First-principles data

Fe3Ni2 in I4/mmm, No. 139 | DFT (r2SCAN) | E_f -0.07 eV/atom
Tl2Hg2ZnS4 in Ibam, No. 72 | r2SCAN+rVV10 | E_f -0.44 eV/atom
CsSn2As3 in P-4m2, No. 115 | hybrid DFT (HSE06) | E_f -0.14 eV/atom
MgZnGe2As4 in C2 | r2SCAN+rVV10 | E_f -0.28 eV/atom
NaLaPt2O6 in P21/m | DFT (r2SCAN) | E_f -1.60 eV/atom
Ni3Be3P in R3m, No. 160 | DFT (r2SCAN) | E_f -0.42 eV/atom
wolframite-type FeMoO4 | r2SCAN+U | E_f -1.84 eV/atom; vs measured: FeMoO4 (phase not stated): formation enthalpy = -1075 kJ/mol, or -1.8569 eV/atom (298 K)
GaB4N5 in I-4m2, No. 119 | DFT (r2SCAN) | E_f -0.97 eV/atom
Y4Se3S in Cmmm, No. 65 | r2SCAN+rVV10 | E_f -2.11 eV/atom
KSr2V4Si2N11 in P4bm, No. 100 | DFT (r2SCAN) | E_f -1.12 eV/atom
Cs4ZnSnBi2Te2 in Pccm | hybrid DFT (HSE06) | E_f -0.70 eV/atom
Li3Nb4O7F in P63mc | hybrid DFT (HSE06) | E_f -2.47 eV/atom
Sc2SnSe4 in R-3m, No. 166 | r2SCAN+rVV10 | E_f -1.45 eV/atom
CaY3C6 in R3c, No. 161 | DFT (r2SCAN) | E_f -0.32 eV/atom
CeFeCo3Cu in P-6m2, No. 187 | DFT (r2SCAN) | E_f 0.02 eV/atom
Sc(C2H3O3N2)(OH)F in P-1 | hybrid DFT (HSE06) | E_f -1.46 eV/atom